DFT results

| Formula | Functional | Energy from the start [eV] |
|---|---|---|
| Si: the Si(001) surface with 3 Al and 1 O added, structure 1d8f6b | PBEsol | -0.79 |